DFT results

r2SCAN+rVV10 gives N-covered Cu(100) at a coverage of 1.0 N atoms/nm², starting from the clean surface (1.01 nm² cell) (remark: this method missed its lab check on level shifts) a work function of 4.69 eV and a change in work function from the unmodified surface of 0.10 eV. transition-state theory on HSE06-D3(BJ)//r2SCAN+rVV10 predicts that the reaction AsH3(g) → AsH2* + H* (dissociative adsorption; AsH2 goes to the Ga atom and H to the Ge atom) at the two atoms of one dimer (bare Ge and bare Ga) on clean Ge(001)-(2×1) (2.56 nm² cell) (remark: r2SCAN+rVV10 missed its lab check on barriers; a higher saddle may lie on the way; the adsorbed state is at another site) has a log10 of the rate constant of crossing the barrier in s⁻¹ (from the adsorbed state, 300 °C) of 5.9, a log10 of the rate constant of crossing the barrier in s⁻¹ (from the adsorbed state, 400 °C) of 6.9 and a log10 of the rate constant of crossing the barrier in s⁻¹ (from the adsorbed state, 500 °C) of 7.7.